Computed values

transition-state theory on optB88-vdW//r2SCAN+rVV10 predicts that the reaction O-H* + Mo(MeCp)(CO)2(NO) → O-Mo(CO)2(NO)* + MeCpH (Mo(MeCp)(CO)2(NO) = dicarbonyl(methylcyclopentadienyl)(nitrosyl)molybdenum) at a full inhibitor layer of acetic acid (bound by AcOH + OH* → C2H3O2* + H2O; 3.4 per nm²) on a-SiO₂ (4.1 OH/nm²) (A = 1.45 nm², P = 10 Pa) (remark: not checked against measurements; one patch of a glass that a learned potential made; the slab has a lower form; with estimated vibrations) has a log10 of the net turnover frequency in s⁻¹ at 150 °C, neglecting competing reactions of -20.3, a log10 of the net turnover frequency in s⁻¹ at 250 °C, neglecting competing reactions of -16.6 and a log10 of the net turnover frequency in s⁻¹ at 350 °C, neglecting competing reactions of -14.1. transition-state theory on r2SCAN+rVV10 predicts that the reaction [C4H9S]* + MoCl5 → Cl* + [C4H9S]MoCl4 at a full inhibitor layer of butanethiol (bound by BuSH + NH2* → C4H9S* + NH3; 3.4 per nm²), less one molecule per cell, on NH₂- and H-passivated Si(100)-(2×1) with one of each on every dimer and the NH₂ groups lined up on a single side of the row (A = 1.18 nm², P = 10 Pa) (remark: not checked against measurements; an unconfirmed saddle; with estimated vibrations) has a log10 of the net turnover frequency in s⁻¹ at 250 °C, neglecting competing reactions of -1.1, a log10 of the net turnover frequency in s⁻¹ at 400 °C, neglecting competing reactions of -1.0 and a log10 of the net turnover frequency in s⁻¹ at 550 °C, neglecting competing reactions of -0.9. transition-state theory on optB88-vdW//r2SCAN+rVV10 gives the reaction C2H5O* → C2H4 + O* + H* at a full inhibitor layer of ethanol (bound by EtOH → C2H5O* + ½ H2; 6.7 per nm²) on clean TiN(100) (supercell area of 1.78 nm²) (remark: r2SCAN+rVV10 missed its lab check on layers' densities and losses; with estimated vibrations) a log10 of the net turnover frequency in s⁻¹ at 150 °C, neglecting competing reactions of -11.6, a log10 of the net turnover frequency in s⁻¹ at 250 °C, neglecting competing reactions of -6.9, a log10 of the net turnover frequency in s⁻¹ at 350 °C, neglecting competing reactions of -3.7 and a log10 of the net turnover frequency in s⁻¹ at 450 °C, neglecting competing reactions of -1.4. transition-state theory on optB88-vdW//r2SCAN+rVV10 predicts that the reaction [C4H9S]* + HfCp2Me2 → Me* + [C4H9S]Hf(C5H5)2Me (HfCp2Me2 = bis(cyclopentadienyl)dimethylhafnium) at a full inhibitor layer of butanethiol (bound by BuSH → C4H9S* + ½ H2; 6.1 per nm²) on clean W(110) (A = 1.48 nm², P = 10 Pa) (remark: not checked against measurements; from a constrained structure, not a true saddle; the final products' energy is unknown; with estimated vibrations) has a log10 of the net turnover frequency in s⁻¹ at 150 °C, neglecting competing reactions of -101.7, a log10 of the net turnover frequency in s⁻¹ at 250 °C, neglecting competing reactions of -83.1 and a log10 of the net turnover frequency in s⁻¹ at 350 °C, neglecting competing reactions of -70.3. transition-state theory on r2SCAN+rVV10 gives the reaction O-H* + MoO2Cl2 → O-MoO2Cl* + HCl at a full inhibitor layer of 3-hexyne (bound by hexyne + H* → C6H11*; 2.7 per nm²) on a-WO₃ surface (4.1 OH nm⁻²) representing the native oxide of tungsten (A = 1.46 nm², P = 10 Pa) (remark: not checked against measurements; from a constrained structure, not a true saddle; one patch of a glass that a learned potential made; with estimated vibrations) a log10 of the net turnover frequency in s⁻¹ at 250 °C, neglecting competing reactions of -10.6, a log10 of the net turnover frequency in s⁻¹ at 400 °C, neglecting competing reactions of -8.4 and a log10 of the net turnover frequency in s⁻¹ at 550 °C, neglecting competing reactions of -7.0. transition-state theory on rev-vdW-DF2//r2SCAN+rVV10 gives the reaction Al(iBu)3 → Al(iBu)2* + iBu* (Al(iBu)3 = triisobutylaluminium) at a full inhibitor layer of butanethiol (bound by BuSH → C4H9S* + ½ H2; 5.7 per nm²), less one molecule per cell, on clean Ru(0001) (A = 1.57 nm², P = 10 Pa) (remark: not checked against measurements; from a constrained structure, not a true saddle; the final products' energy is unknown; with estimated vibrations) a log10 of the net turnover frequency in s⁻¹ at 150 °C, neglecting competing reactions of -46.4, a log10 of the net turnover frequency in s⁻¹ at 250 °C, neglecting competing reactions of -38.0 and a log10 of the net turnover frequency in s⁻¹ at 350 °C, neglecting competing reactions of -32.3. transition-state theory on r2SCAN+rVV10 gives the reaction Ru(tmm)(CO)3 → Ru(tmm)(CO)2* + CO* (Ru(tmm)(CO)3 = tricarbonyl(trimethylenemethane)ruthenium) at a full inhibitor layer of thiophene (bound by thiophene → C4H3S* + ½ H2; 4.7 per nm²), less one molecule per cell, on clean Cu(111) (A = 1.48 nm², P = 10 Pa) (remark: not checked against measurements; from a constrained structure, not a true saddle; the inhibitors move aside, over an unknown barrier; with estimated vibrations) a log10 of the net turnover frequency in s⁻¹ at 150 °C, neglecting competing reactions of -18.8, a log10 of the net turnover frequency in s⁻¹ at 250 °C, neglecting competing reactions of -15.4 and a log10 of the net turnover frequency in s⁻¹ at 350 °C, neglecting competing reactions of -13.1. transition-state theory on optB88-vdW//r2SCAN+rVV10 gives the reaction Hf(NEtMe)4 → HfC12H32N4(H)* (in which the surface's O-H bond parts, with what it took from the surface in brackets; Hf(NEtMe)4 = tetrakis(ethylmethylamido)hafnium) at a full inhibitor layer of trimethoxy(propyl)silane (bound by Si(nPr)(OMe)3 + H* → SiC5H13O2* + CH4O; 2.5 per nm²), less one molecule per cell, on a-HfO₂ (6.7 OH/nm²) (A = 1.19 nm², P = 10 Pa) (remark: not checked against measurements; crowded by its periodic images; one patch of a glass that a learned potential made; the product can fall back, so it assumes a further step that takes 1 s; with estimated vibrations) a log10 of the net turnover frequency in s⁻¹ at 150 °C, neglecting competing reactions of -6.7, a log10 of the net turnover frequency in s⁻¹ at 250 °C, neglecting competing reactions of -8.9 and a log10 of the net turnover frequency in s⁻¹ at 350 °C, neglecting competing reactions of -10.4. transition-state theory on ωB97M-V//r2SCAN+rVV10 gives the reaction C6H12BO3* + H* → C6H13BO3 at a full inhibitor layer of pinacolborane (bound by HBpin + H* → BC6H12O2* + H2; 2.7 per nm²) on amorphous Al2O3 with 7.2 OH per nm² (1.11 nm² cell) (remark: r2SCAN+rVV10 missed its lab check on layers' densities and losses; one patch of a glass that a learned potential made; the slab has a lower form) a log10 of the net turnover frequency in s⁻¹ at 150 °C, neglecting competing reactions of 1.0, a log10 of the net turnover frequency in s⁻¹ at 250 °C, neglecting competing reactions of 4.4, a log10 of the net turnover frequency in s⁻¹ at 350 °C, neglecting competing reactions of 6.7 and a log10 of the net turnover frequency in s⁻¹ at 450 °C, neglecting competing reactions of 8.1. transition-state theory on HSE06-D3(BJ)//r2SCAN+rVV10 predicts that the reaction O-H* + RuCp2 → O-Ru(C5H5)* + CpH (RuCp2 = bis(cyclopentadienyl)ruthenium) on amorphous MoO₃, OH coverage 4.1 nm⁻² (native MoOx model) (A = 1.46 nm², P = 10 Pa) (remark: r2SCAN+rVV10 missed its lab check on sticking probabilities; a structure isn't fully relaxed; an electron probably moves on adsorption; an upper limit; from a constrained structure, not a true saddle; its electronic state is in doubt; one patch of a glass that a learned potential made; the adsorbed molecule is an ion; with estimated vibrations) has a log10 of the net turnover frequency in s⁻¹ at 150 °C, neglecting competing reactions of -24.8, a log10 of the net turnover frequency in s⁻¹ at 250 °C, neglecting competing reactions of -18.0, a log10 of the net turnover frequency in s⁻¹ at 350 °C, neglecting competing reactions of -14.7 and a log10 of the net turnover frequency in s⁻¹ at 450 °C, neglecting competing reactions of -12.7. transition-state theory on HSE06-D3(BJ)//r2SCAN+rVV10 predicts that the reaction N-[C6H12BO2]* + Hf(NMe2)4 → N-Hf(NMe2)3* + [C6H12BO2]NMe2 (Hf(NMe2)4 = tetrakis(dimethylamido)hafnium) at a full inhibitor layer of pinacolborane (bound by HBpin + H* → BC6H12O2* + H2; 1.7 per nm²) on NH₂/NH-terminated amorphous Si₃N₄ (4.3 NH₂/nm², 4.3 NH/nm²) (A = 1.16 nm², P = 10 Pa) (remark: not checked against measurements; its edge-sharing tetrahedra may be unusually reactive; one patch of a glass that a learned potential made; the slab has a lower form; with estimated vibrations) has a log10 of the net turnover frequency in s⁻¹ at 150 °C, neglecting competing reactions of -26.2, a log10 of the net turnover frequency in s⁻¹ at 250 °C, neglecting competing reactions of -22.8 and a log10 of the net turnover frequency in s⁻¹ at 350 °C, neglecting competing reactions of -20.5. transition-state theory on optB88-vdW//r2SCAN+rVV10 gives the reaction C2F3O* → CF3* + CO* at a full inhibitor layer of CF3COOH (bound by CF3COOH → C2OF3* + O* + ½ H2; 3.9 per nm²) on clean Mo(110) (supercell area of 1.54 nm²) (remark: r2SCAN+rVV10 missed its lab check on layers' densities and losses; faster ways of decomposing weren't searched; the product can fall back, so it assumes a further step that takes 1 s; the products may lie far above their lowest places; with estimated vibrations) a log10 of the net turnover frequency in s⁻¹ at 150 °C, neglecting competing reactions of -15.3.